Computed values

1. aluminum antimonide (AlSb), Mg in an interstitial position, charge +2, no free-carrier scattering, 1e20 defects/cm³: PBEsol (partly with r²SCAN force constants) + T-matrix and Boltzmann transport (remark: the same calculation in r2SCAN missed its lab check on dopants that give free carriers; the defect's scattering is probably a little low) lattice thermal conductivity (LTC) at T = 200 K 42.8 W/m-K, lattice thermal conductivity (LTC) at T = 400 K 21.6 W/m-K, lattice thermal conductivity (LTC) at T = 600 K 14.1 W/m-K
2. bixbyite In2O3 [Ia-3], interstitial C, charge +4, no free-carrier scattering, 1e20 defects/cm³: PBEsol (partly with r²SCAN force constants) + T-matrix and Boltzmann transport (remark: the same calculation in r2SCAN missed its lab check on dopants that give free carriers; the defect's scattering is probably a little low) lattice thermal conductivity (LTC) at T = 200 K 11.4 W/m-K, lattice thermal conductivity (LTC) at T = 400 K 6.46 W/m-K, lattice thermal conductivity (LTC) at T = 600 K 4.76 W/m-K
3. monoclinic zirconium dioxide [P21/c, #14], oxygen monovacancy (V_O), threefold O site, neutral, 1e20 defects/cm³, averaged over directions: PBEsol (partly with r²SCAN force constants) + T-matrix and Boltzmann transport (remark: the same calculation in r2SCAN missed its lab check; the change in the bonds probably reaches beyond the atoms calculated; the host's anharmonic force constants fit less well than usual; a lower structure may have been missed; this charge state may not be the stable one) lattice thermal conductivity (LTC) at T = 200 K 14.6 W/m-K, lattice thermal conductivity (LTC) at T = 400 K 7.32 W/m-K, lattice thermal conductivity (LTC) at T = 600 K 5.13 W/m-K
4. germanium (Ge), Te substitutional, neutral, 1e20 defects/cm³: PBEsol (partly with r²SCAN force constants) + T-matrix and Boltzmann transport (remark: the same calculation in r2SCAN missed its lab check; from a small supercell, whose images affect the defect strongly; the host's gap nearly or wholly closes in this functional; the force constants are rough) lattice thermal conductivity (LTC) at T = 200 K 48.3 W/m-K, lattice thermal conductivity (LTC) at T = 400 K 26.2 W/m-K, lattice thermal conductivity (LTC) at T = 600 K 17.7 W/m-K
5. gallium(III) phosphide (GaP), Cl dopant on a P site, neutral, Cl relaxed off the site, 1e20 defects/cm³: r²SCAN + T-matrix and Boltzmann transport (remark: this method missed its lab check; rough, as an atom is too loosely held to be harmonic) lattice thermal conductivity (LTC) at T = 200 K 32.8 W/m-K, lattice thermal conductivity (LTC) at T = 400 K 19.5 W/m-K, lattice thermal conductivity (LTC) at T = 600 K 14.5 W/m-K
6. zinc telluride (ZnTe), C dopant on a Te site, charge -2, no free-carrier scattering, 1e20 defects/cm³: r²SCAN + T-matrix and Boltzmann transport (remark: this method missed its lab check on dopants that give free carriers; the defect's scattering is probably a little low) lattice thermal conductivity (LTC) at T = 200 K 16.5 W/m-K, lattice thermal conductivity (LTC) at T = 400 K 9.23 W/m-K, lattice thermal conductivity (LTC) at T = 600 K 6.17 W/m-K
7. aluminum nitride (AlN), As dopant on an Al site, charge -1, 1 unpaired electron, no free-carrier scattering, 1e20 defects/cm³, averaged over directions: HSE06 (partly with r²SCAN force constants) + T-matrix and Boltzmann transport (remark: the same calculation in r2SCAN missed its lab check on dopants that give free carriers; the defect's scattering is probably a little low; leaves out scattering by the defect's spin or reorientation; from a small supercell, whose images affect the defect strongly) lattice thermal conductivity (LTC) at T = 200 K 143 W/m-K, lattice thermal conductivity (LTC) at T = 400 K 85.5 W/m-K, lattice thermal conductivity (LTC) at T = 600 K 64.2 W/m-K
8. indium(III) phosphide (InP), B dopant on a P site, neutral, 2 unpaired electrons, 1e20 defects/cm³: r²SCAN + T-matrix and Boltzmann transport (remark: this method missed its lab check; leaves out scattering by the defect's spin or reorientation; rough, as its electronic state depends on the k-points; sensitive to a small gap between the defect's levels) lattice thermal conductivity (LTC) at T = 200 K 21.3 W/m-K, lattice thermal conductivity (LTC) at T = 400 K 14.0 W/m-K, lattice thermal conductivity (LTC) at T = 600 K 10.5 W/m-K
9. gallium(III) nitride (GaN), B in an interstitial position, charge +1, no free-carrier scattering, 1e20 defects/cm³, averaged over directions: PBEsol (partly with r²SCAN force constants) + T-matrix and Boltzmann transport (remark: the same calculation in r2SCAN missed its lab check on dopants that give free carriers; the defect's scattering is probably a little low) lattice thermal conductivity (LTC) at T = 200 K 161 W/m-K, lattice thermal conductivity (LTC) at T = 400 K 86.8 W/m-K, lattice thermal conductivity (LTC) at T = 600 K 61.9 W/m-K